First-principles data

Q: What does PBEsol give for Cr3BP (Cmcm, orthorhombic)?
A: The volume is 10.4 Å³ per atom.

Q: What does r2SCAN give for Co4MgCa (F-43m, cubic) (remark: doubtful: it includes the strain energy of another functional's geometry)?
A: The heat of formation is 0.10 eV per atom.

Q: What does r2SCAN give for Cu2BaS2 (I4/mmm, tetragonal) (under uniaxial strain of -1.5% in the [110] direction) (remark: doubtful: the differences between the cells may be largely numerical noise or rounding; without LO-TO splitting)?
A: The highest phonon wavenumber at q = 0 (without LO–TO splitting) is 298 cm-1.

Task: estimate the rev-vdW-DF2 result for Sc4MoIr3 (I4/mmm).
Answer: volume 16.8 Å³ per atom

Q: What does HSE12s give for AuNb8 (I4/mmm, tetragonal)?
A: The theoretical energy gap is 0.00 eV.

Q: What does EV93 give for In2CaSiO6 (Cc, monoclinic) (biaxially strained by -3.6% in the (001) plane) (remark: doubtful)?
A: The harmonic mean of the directional hole effective masses is 2.236 m_0.

Q: What does r2SCAN+D3(BJ) give for VNbI6 (P-31m, trigonal) (under uniaxial strain of -0.75% in the [11-20] direction)?
A: The max. atomic spin moment ms is 2.467 μB, the E_strain is 0.172 meV atom⁻¹ and the σ_uniaxial (tensile > 0) is -0.172 GPa.

Q: What does PET-OMAD-S (machine-learned potential) give for SnMgPb2Te4 (R3m, rhombohedral)?
A: The volume is 30.9 Å³ per atom.

Task: estimate the SevenNet-l3i5 (machine-learned potential) result for Zr2Sc2O7 (Fd-3m, cubic).
Answer: volume 12.4 Å³ per atom

Q: What does HISS give for C10H14O4Pt (P-1) (at 2 GPa) (remark: doubtful)?
A: The harmonic mean of the directional hole effective masses is 1.377 m_0.

Task: estimate the PBEsol+U result for Al3AgPr (I4mm, tetragonal) (biaxially strained by -0.75% in the (100) plane).
Answer: magnetic moment 0.41 μ_B/atom

Task: estimate the r2SCAN+D3(BJ) result for C8O4Se2 (Pnnm, orthorhombic).
Answer: longest C bond length in the first coordination shell 1.499 Å

Q: What does r2SCAN+rVV10 give for Hg3BiI3 (Pm)?
A: The theoretical energy gap is 0.00 eV.

Q: What does PET-OMat-S (machine-learned potential) give for SnPb4Se3Te2 (R3m, rhombohedral) ((11-20) biaxial strain, ε∥ = +1.5%, ε⊥ = 0) (remark: doubtful: the cells may differ in a second way, such as a distortion that only some of them made, so their differences needn't come from the stated change)?
A: The E_strain is 1.968 meV atom⁻¹ and the average in-plane normal stress (+ tensile, − compressive) is 0.840 GPa.

Task: estimate the SCAN+rVV10 result for NiPt3Si8 (Pm-3m) (+2.4% biaxial strain in the (110) plane) (remark: doubtful).
Answer: E_strain 11.04 meV atom⁻¹

Task: estimate the rVV10 result for Ge2H7N3O2 (P-1, triclinic) (remark: doubtful).
Answer: harmonic mean of the directional hole effective masses 2.585 m_0

Q: What does HSE12s give for an atomically thin sheet of MgCl2 (remark: without LO-TO splitting)?
A: The highest phonon wavenumber at q = 0 (without LO–TO splitting) is 402 cm-1.

Q: What does PBEsol give for GaCuMg2Se4 (I-4, tetragonal)?
A: The conduction-band effective mass is 0.12 m_0.

Q: What does HSE03 give for HfZr2S3Se3 (Cm) (+0.8% biaxial strain in the (001) plane)?
A: The theoretical smallest valence-to-conduction band gap at the same k-point is 1.448 eV.

Q: What does AM05 give for ZrAg3KSe2S2 (Cmm2, orthorhombic) (biaxially strained by +2% in the (001) plane)?
A: The theoretical smallest valence-to-conduction band gap at the same k-point is 2.058 eV.

Task: estimate the r2SCAN result for LaHgGa (P63/mmc).
Answer: volume 25.5 Å³ per atom

Q: What does HSE06 give for Fe2SrSe6 (P-31m, trigonal)?
A: The electronic DOS in a window of about ±0.2 eV centered on the Fermi energy is 0.201 states/eV per atom, the spin polarization around the Fermi energy is -33.93 % and the max. atomic spin moment ms is 2.642 μB.

Task: estimate the r2SCAN result for Sc3Se2S (Immm).
Answer: heat of formation -1.92 eV per atom

Task: estimate the PET-OMAD-S (machine-learned potential) result for Ba4Mg3Cu (P4/mmm).
Answer: min. optical phonon freq. at Γ (imag. as negative) 28.99 cm-1

Task: estimate the DD-RSH-CAM result for C4H4N8 (P2_1/c, monoclinic).
Answer: theoretical energy gap 5.18 eV

Q: What does PBEsol give for SnGe3Se3Te (Amm2) (+2% biaxial strain in the (100) plane, other dimensions held)?
A: The energy at which optical absorption first reaches 10 per micrometre is 0.849 eV, the reflectivity at 589 nm is 70.17 %, the real refractive index (589 nm) is 4.144, the imaginary part of the refractive index at 589 nm is 5.394, the real refractive index (193 nm) is 1.108 and the imaginary part of the refractive index at 193 nm is 1.982.

Task: estimate the r2SCAN result for Ni2AuAgIn4 (P2/m).
Answer: electronic DOS in a window of about ±0.2 eV centered on the Fermi energy 0.391 states/eV per atom

Q: What does rev-vdW-DF2 give for Nb5ZrC4 (P3m1, trigonal) (remark: doubtful: it includes the strain energy of another functional's geometry)?
A: The heat of formation is -0.46 eV per atom.

Task: estimate the r2SCAN result for Sb2O3 (P63mc) (at 8 GPa).
Answer: conduction-band effective mass 0.39 m_0

Q: What does PBEsol+DMFT give for Fe2NiPb (P4/mmm)?
A: The theoretical energy gap is 0.00 eV.

Task: estimate the PBEsol result for Sn2InNi5 (R3m, rhombohedral) (pressure: 2 GPa).
Answer: volume 14.4 Å³ per atom

Task: estimate the HSE12 result for ZrYN2 (P4/mmm, tetragonal).
Answer: electronic DOS in a window of about ±0.2 eV centered on the Fermi energy 0.162 states/eV per atom and ⟨vF⟩ 11.66 10⁵ m/s